First-principles data

Compound; Space group; System; Method; Result
WPd6Zn; P4/mmm; neutral W vacancy, 32-atom cell; DFT-HSE06; density of states within about 0.4 eV of the Fermi level 0.506 states/eV per atom
TiSrN2(100) slab; No. 129; 17.3 Å thick; DFT-PBEsol; surface energy 1.33 J/m2